First-principles data

amorphous indium gallium zinc oxide (In:Ga:Zn = 2:1:3 in atomic ratio) with interstitial hydrogen, simulation cell of 162 atoms, sample ID 7 by r²SCAN + transition-state theory (remark: a learned potential made the glass; the activation energy is too high, to judge by measurements) => log10 of the defect's diffusivity in cm²/s (at 100 °C, Fermi level at the conduction band minimum, with trapping at charge -1) -17.0, log10 of the defect's diffusivity in cm²/s (at 200 °C, Fermi level at the conduction band minimum, with trapping at charge -1) -13.8, log10 of the defect's diffusivity in cm²/s (at 300 °C, Fermi level at the conduction band minimum, with trapping at charge -1) -11.7
4H-SiC, Cl_C, 4H, 1×10²⁰ cm⁻³ neutral defects on hexagonal carbon sites, each with 1 unpaired electron by PBEsol (partly with r²SCAN force constants) + T-matrix and Boltzmann transport (remark: the same calculation in r2SCAN missed its lab check; leaves out scattering by the defect's spin or reorientation; from a small supercell, whose images affect the defect strongly) => lattice thermal conductivity at 300 K (perpendicular to c) 197 W/(m K), lattice thermal conductivity at 300 K (along c) 175 W/(m K)
amorphous indium gallium oxide with an atomic In:Ga ratio of 1:2, O atom (bonded to 1 In and 2 Ga; 2.99 Å from the defect) at an O vacancy (charge 0; the missing O was bonded to 3 In and 1 Ga; nearest metals Ga at 1.8 Å, In at 2.0 Å, In at 2.0 Å, In at 2.8 Å and In at 3.6 Å) by DFT (r2SCAN) (remark: not checked against measurements; a learned potential made the glass; with the core hole its sign may differ) => initial-state O 1s binding-energy shift (relative to its element's mean in the defect-free film) -0.07 eV, initial-state O 1s binding-energy shift (relative to the same atom without the defect) -0.17 eV
a single Ni adatom at an A step (with a square microfacet) of Cu(111) by r²SCAN+rVV10 => energy at the step's foot relative to the terrace -0.763 eV
NiSi2 (Fm-3m), Sb on Si's site by optB86b-vdW on r²SCAN geometries (remark: not checked against measurements) => solution energy (against bulk Sb and bulk Si) 1.77 eV
amorphous indium gallium oxide with an atomic In:Ga ratio of 1:1, O atom (bonded to 1 In and 3 Ga; to 1 In and 2 Ga without the defect; 3.01 Å from the defect) at an O vacancy with one H 2.1 Å away (charge -1; as H on metal; the missing O was bonded to 2 In and 1 Ga; the metals nearest to the vacant site are Ga at 1.6 Å, In at 2.0 Å, In at 2.2 Å, In at 3.7 Å and Ga at 3.7 Å) by HSE06 on r²SCAN geometries (remark: such values missed their lab check; a learned potential made the glass; it may ionize in a larger cell; metals trap two of the electrons, and in HSE06 such forms are almost never as stable as charge +1) => quadrupole coupling C_Q of ¹⁷O -2.72 MHz
clean Ge(111)-2×2 with adatoms, reaction H2S(g) → SH* + H* (dissociative adsorption; SH goes to the Ge adatom and H to the Ge rest atom) at an adatom and the nearest rest atom (bare Ge and bare Ge), 1.66 nm² cell by RPBE//r²SCAN+rVV10 (remark: not checked against measurements) => adsorption energy before reaction (negative if bound) 0.09 eV, reaction energy (from the separated reactants to the product) -0.66 eV
aqueous conversion of [MoO(C4H4O6)(OH)(H2O)2] (distorted octahedral, doublet, ligand bound by 1 alcohol O and 1 carboxyl O, protonated at alcohol O and carboxyl O) to [MoO(C4H4O6)(OH)(H2O)] (trigonal bipyramidal, doublet, ligand bound by 1 alcohol O and 1 carboxyl O, protonated at alcohol O and carboxyl O), balanced by liquid water; ligand, in any protonation state: L-tartrate by LC-ωPBE-D3(BJ)/SMD//B3LYP-D4 with no outer waters (remark: not checked against measurements) => standard Gibbs energy change at 25 °C -17.7 kJ/mol
hydrogenated amorphous silicon carbonitride (SiCN:H) with 21% H (modelled as Si46N32C26H28), reaction Si-C + H2 → Si-H + H-C of one molecule with one Si-C bond, at one 1.9 Å bond picked for a low product, with the attacked Si bonded to 2 N and 2 C, and the leaving C to 3 Si at angles of 110° and 117° to the bond by r²SCAN+rVV10 (remark: barely checked against measurements; the glass is a bond-switching model; other bonds change too; this glass's gap and easiest reactions may be those of defects; probably about 0.2 eV too low, to judge by coupled cluster on molecules) => transition-state energy (relative to the free gas and the empty glass) 2.43 eV, activation barrier (from the molecule's lowest state beside the bond) 1.65 eV
hydroxylated monoclinic HfO2(001), with 7.6 bridging OH per nm², reaction O-Zr(C5H5)(NMe2)2* + H2O → O-Zr(C5H5)(NMe2)(OH)* + HNMe2 (co-reactant's ligand exchange; following O-H* + ZrCp(NMe2)3 → O-Zr(C5H5)(NMe2)2* + HNMe2; the grafted Zr is bonded to two O and one OH of the surface), 1.06 nm² cell by rev-vdW-DF2//r²SCAN+rVV10 (remark: r2SCAN+rVV10 missed its lab check on barriers; a higher saddle may lie on the way; the barrier may be largely the molecule's release from another site) => activation barrier (from the adsorbed state) 0.82 eV, transition-state energy (relative to the separated reactants) -0.02 eV, reverse barrier (from the adsorbed products) 1.06 eV
unsupported 6-cation-layer Hf0.5Zr0.5O2 (101) slab cleaved from the tetragonal P42/nmc phase, Miller indices for a 3.6 × 3.6 × 5.2 Å cell, alternate Hf and Zr planes, bare, 1 Ba_Hf and 1 V_O per 45 Å² of cell area, dopants placed mid-slab by one-shot HSE06 on r²SCAN+rVV10 orbitals and geometries (remark: not checked against measurements; includes the doped film's leaving its phase; the k-mesh can miss a band edge) => ionisation energy (face with the higher vacuum level) 7.60 eV, ionisation energy (face with the lower vacuum level) 7.22 eV, electron affinity (face with the higher vacuum level) 2.32 eV, electron affinity (face with the lower vacuum level) 1.93 eV, calculated band gap (counting any surface states) 5.29 eV
isolated Y adatom on Pt(111) by r²SCAN+rVV10 (remark: this method missed its lab check on barriers; the program warned about an electronic state) => hopping diffusion barrier in the easiest direction 0.145 eV
otherwise clean InAs(110) surface, reaction H2(g) + CH3* → H* + CH4(g) (exchange with a surface group; the molecule's H atom bonds to the surface group's C atom, and the rest of the molecule stays on the surface) at a surface In atom, H* on an As next to the site, 1.57 nm² cell by ωB97M-V//r²SCAN+rVV10 (remark: not checked against measurements) => adsorption energy before reaction (negative if bound) -0.12 eV, reaction energy (from the separated reactants to the separated products) -0.09 eV, reaction energy (from the separated reactants to the adsorbed products, before desorption) -0.35 eV, desorption energy of the gaseous product 0.27 eV
Ta(NtBu)(NEt2)3 adsorbed on fluorinated rutile TiO2(110), with 5.2 terminal F and 5.2 bridging F per nm², coverage 0.65 per nm², intact by r²SCAN+rVV10 (remark: the gap nearly closes, so it's sensitive to the cell and method; the surface is metastable, as it has a lower form) => net Bader charge on the adsorbate 1.01 e, vacuum level shift on adsorption -2.03 eV, magnitude of the adsorbate's Hirshfeld spin moment 0.96 μB
monoclinic ZrO2 (P21/c), Nb on Zr's site next to Sc on Zr's site, charge -1, spin 1/2, about C1 symmetry, nucleus: Nb with 7 O at 1.96 to 2.31 Å, part of the defect and with the most spin by r²SCAN on HSE06 geometries (remark: transition-metal guests' couplings missed their lab check; the orbital term is left out, and may be large; in a test radical the isotropic part was over 25% off the all-electron value) => axial ⁹³Nb hyperfine coupling b (A∥ = a + 2b) 98.4 MHz
ZnGaInO4 (P2/m, #10), F_i–W_In pair, Ga and Zn ordered in rows, charge +1, spin 1/2, on the In site with 6 O at a mean 2.19 Å, about Cs symmetry, nucleus: W with 6 O at 1.74 to 2.08 Å, part of the defect and with the most spin by hybrid DFT (HSE06) (remark: transition-metal guests' couplings missed their lab check; sensitive to the k-mesh; much of the isotropic part may be the PAW potential's error; the PAW potential made test molecules' isotropic parts too large; the orbital term is left out, and may be large; the isotropic part lacks core polarization; in a test radical the isotropic part was over 25% off the all-electron value) => isotropic ¹⁸³W hyperfine coupling a -138 MHz
amorphous indium zinc oxide with an atomic In:Zn ratio of 2:1, O atom (neighbours Zn at 1.98 Å (which has 5 O), In at 2.06 Å (5 O), In at 2.24 Å (6 O)), non-defective cell, melt-quench realization 3, spectrum broadened by 1 eV, photon energies calibrated using the experimental ZnO peak by r²SCAN with a full core hole (remark: such values missed their lab check; a learned potential made the glass) => onset of the O K-edge absorption (where the cross-section reaches 0.25 Mb) 531.04 eV, centroid of the O K-edge absorption (over 528 to 548 eV) 538.09 eV, peak energy of the O K-edge absorption (1st of 2 peaks) 534.4 eV, peak energy of the O K-edge absorption (2nd of 2 peaks) 538.5 eV
hydroxylated wurtzite ZnO(0001), with 5.6 bridging OH per nm², surface Zn atom (bonded to 4 O; 1.2 Å below the adsorbate-free surface's top heavy atom; one of 3 alike) beside the adsorbed product of the step O-H* + InMe2(dmp) → O-InMe(dmp)* + CH4 (dmp = 3-dimethylaminopropyl), coverage 0.92 per nm² by PBEsol ΔSCF on r²SCAN+rVV10 geometries (remark: its lab check passed, but had no case like this; the slab has an unscreened polarization field; the slab's own field lowers the top's lines by roughly 0.2 eV against the substrate's; its calibration, in a metal, may not carry over; the product may have lower forms) => core-level Zn 2p3/2 binding energy (from the vacuum level of the adsorbate-free surface, calibrated to one measured line) 1024.59 eV
Ga2O3 (amorphous), Ga atom (bonded to 4 O at 1.83 to 1.91 Å) (the lower in coupling of 2 such), pristine structure from quench run 5 by DFT (r2SCAN) (remark: such values missed their lab check; a learned potential made the glass) => quadrupole coupling C_Q of ⁷¹Ga -28.0 MHz, field-gradient asymmetry η 0.18
amorphous In2O3, O atom (bonded to 4 In; 2.69 Å from the defect) at an O vacancy holding one H (charge +1; as H on metal; the missing O was bonded to 4 In; nearest metals In at 2.1 Å, In at 2.1 Å, In at 2.4 Å, In at 2.5 Å and In at 3.5 Å) by LAK on r²SCAN geometries (remark: such values missed their lab check; a learned potential made the glass) => quadrupole coupling C_Q of ¹⁷O -1.66 MHz
diamond cubic Si (Fd-3m), Au on Si's site next to S on Si's site, net spin 2 μB at charge +1 and 1 μB at charge 0 by DD-r²SCAN (remark: the spin is unsure; from an extrapolated curve; such barriers missed their lab check, and real ones can be far lower) => classical capture barrier from the configuration-coordinate curves (electron capture at charge +1) 0.45 eV, classical capture barrier from the configuration-coordinate curves (hole capture at charge 0) 0.21 eV
(-111) facet of HfF4, reaction Hf* + 4 F* + H(Me2amd)(g) → Hf vacancy + HfF3(Me2amd)(g) + HF(g) (Me2amd = N,N'-dimethylacetamidinate) at a top Hf atom (originally bonded to 6 F), surface unit cell of 1.78 nm² by RPBE//r²SCAN+rVV10 (remark: r2SCAN+rVV10 missed its lab check on which materials etch) => overall reaction energy per atom removed 1.62 eV
alpha-Al2O3 (R-3c, #167), Cu_i, spin-polarized, total moment 0 μB at charge state +1 and 1 μB at charge state 0 by HSE06 + one-dimensional multiphonon theory (remark: one charge is never the lowest (negative U); the carrier changes its orbital on the way; from an extrapolated curve; other routes probably dominate; such values missed their lab check badly, and real capture can be far faster) => direct multiphonon capture cross-section at 300 K (electron capture at charge +1) 1.1e-16 cm², direct multiphonon capture cross-section at 150 K (electron capture at charge +1) 8.4e-19 cm², direct multiphonon capture cross-section at 450 K (electron capture at charge +1) 1.1e-15 cm², direct multiphonon capture coefficient at 300 K (electron capture at charge +1) 2e-09 cm³/s, activation energy of the capture cross-section near 300 K (electron capture at charge +1) 0.17 eV
gaseous GaC6H16NO in the saturated vapor over solid Ga2(C2H6NO)2(Et)4 (C2H6NO has SMILES NCC[O-]), molecular solid, space group: P21/c, formula units per primitive cell: 2, packing: hypothetical, from the Al analog by r²SCAN-D4//rev-vdW-DF2 (remark: the same calculation in rev-vdW-DF2 missed its lab check on differences between like compounds; melting and decomposition are ignored; this method overstates metal-organics' vapor pressures, on average over tenfold; the molecule's bonding changes as it leaves the crystal) => mole fraction (at the temperature where the vapor pressure is 1 Torr) 0.11
the gas-phase addition W((CH3)3CN)2(N(CH3)2)2 + H2 → WH((CH3)3CNH)((CH3)3CN)(N(CH3)2)2 by transition-state theory with Eckart tunneling on ωB97M-V//ωB97X-D3(BJ) (remark: not checked against measurements; may be far slower at low pressure) => log10 of the reaction probability per collision (100 °C, high-pressure limit) -24.5, log10 of the reaction probability per collision (200 °C, high-pressure limit) -20.4, log10 of the reaction probability per collision (300 °C, high-pressure limit) -17.6, log10 of the reaction probability per collision (400 °C, high-pressure limit) -15.6
amorphous gallium zinc oxide with an atomic Ga:Zn ratio of 5:1, O atom (bonded to 2 Ga and 1 Zn; 2.58 Å from the defect) at an O vacancy (charge 0; the missing O was bonded to 3 Ga; nearest metals Ga at 1.4 Å, Ga at 1.6 Å, Ga at 2.0 Å, Ga at 2.8 Å and Zn at 3.1 Å) by DFT (r2SCAN) (remark: such values missed their lab check; a learned potential made the glass) => quadrupole coupling C_Q of ¹⁷O 4.60 MHz, field-gradient asymmetry η 0.34
dissociation of adsorbed Al(C2H5)2Cl into adsorbed Al(C2H5)2 and Cl on the Al/Sc-terminated Al3Sc(111) surface by harmonic transition-state theory on RPBE//rev-vdW-DF2 (remark: no saddle was found on the path) => log10 of the reaction probability per collision from the gas (300 °C) -1.7
wurtzite BeO (P63mc), C on Be's site, charge -2, C relaxed off the site, like an interstitial beside a vacancy, no free-carrier scattering, 1e20 defects/cm³ by PBEsol (partly with r²SCAN force constants) + T-matrix and Boltzmann transport (remark: the same calculation in r2SCAN missed its lab check on dopants that give free carriers; the defect's scattering is probably a little low) => mean phonon-defect scattering rate from the force-constant change alone (3 THz) 5.3 ns⁻¹, mean phonon-defect scattering rate from the force-constant change alone (4 THz) 26 ns⁻¹, mean phonon-defect scattering rate from the force-constant change alone (6 THz) 250 ns⁻¹, mean phonon-defect scattering rate from the force-constant change alone (8 THz) 210 ns⁻¹, mean phonon-defect scattering rate from the force-constant change alone (12 THz) 200 ns⁻¹, mean phonon-defect scattering rate from the force-constant change alone (16 THz) 190 ns⁻¹
Σ9 (221) symmetric tilt grain boundary about the [1-10] axis in CsCl-type NiAl with Sn in place of Ni, with 4.06 solute atoms per square nanometre by r²SCAN + Landauer transport (remark: this method missed its lab check on pure metals' clean boundaries; a lower structure may exist; may not be converged) => specific resistance added to the clean boundary's 0.23 fΩ m², specific resistance 1.35 fΩ m², mean electron reflection probability 58.7 %, Landauer conductance per area 0.4365 ×10¹⁵ S/m²
Al(CH3)3I* → Al(CH3)3* + I* on θ-CuAl2(101) (Al/Cu-terminated) by rev-vdW-DF2 (remark: this method missed its lab check; only an estimate, as no saddle converged) => activation barrier from the adsorbed reactant 0.10 eV
a regular Si-Si bond with added H and OH near the interface of SiO2 on Si0.75Ge0.25(001) strained to Si, 1.6 Å into the Si0.75Ge0.25 from interface 1 by TASK (remark: one site in one model; shallow levels aren't counted; a lower structure may be missing; its depth differs with its charge) => stable charge across the gap of Si0.75Ge0.25 0.00 e
gaseous AlBr3(SMe2), name: tribromo(dimethyl sulfide)aluminium by binary-encounter-Bethe (BEB) theory on G0W0 levels//ωB97X-D3(BJ) (remark: not checked against measurements) => electron energy at the peak of the ionization cross section 62 eV